r2SCAN predicts that the Sc_{Lu} defect in zircon-type lutetium orthovanadate (1 out of 8) has an energy of substitution of 0.7 eV.

LDA predicts that CV3 (Cmcm) (remark: doubtful: it includes the strain energy of another functional's geometry) has an E_form of -0.4 eV/atom.

PBEsol predicts that the B_{O} defect in Ni3O4 (I4_1/amd) (1 out of 16) (remark: doubtful) has a c lattice constant of 8.060 Å and a relative change in mean atomic volume of 3.292 %.

MACE-MPA-0 (machine-learned potential) gives AuOY (P4/nmm) (remark: without LO-TO splitting) a highest Γ-point phonon frequency of 494 1/cm.

PBEsol gives the Al_{Ni} defect (9-fold site) in GdNiZn (P31m) (1 out of 9) a mean density of states in a window of roughly ±0.4 eV centred on E_F of 0.740 states/eV per atom, a spin polarization around the Fermi energy of -3.09 %, a total spin moment per cell of 64.43 μB and a highest spin moment of any atom of 6.994 μB.

SOGGA predicts that a Mo2TaTi(110) slab (Cmcm) (10.3 Å thin film) has a calculated E_g of 0.0 eV.

r2SCAN gives the As_{S} defect (next to 2 Au) in AuLaS2 (Pc) (1 out of 16) (remark: doubtful: this method may have relaxed the cell to another structure than the given one) a calculated widest band gap in the vicinity of the Fermi level of 0.930 eV and a calculated occupied-unoccupied gap of 0.608 eV.

HSE06 gives a CaHPZn(11-20) slab (P6_3mc) (9.9 Å thin film) a calculated E_g of 2.0 eV.

r2SCAN predicts that a GaS8Ti2V2(110) slab (Imm2) (4.8 Å thin film) has a highest spin moment of any atom of 1.913 μB.

r2SCAN gives the N_{O} defect (next to 4 Gd) in Gd6MoO12 (R-3) (8.33% N-doped) (remark: doubtful) a total spin moment per cell of 41 μB and a highest spin moment of any atom of 6.744 μB.

PBEsol gives a Co2CsS2(101) slab (I4/mmm) (3.6 Å thin film) a work function Φ of 4.0 eV.

r2SCAN+SOC predicts that Cs substituting for K in RbK2I3 (Immm) (1 in 10) (remark: doubtful: it includes the strain energy of another functional's geometry) has an energy of substitution of -0.1 eV.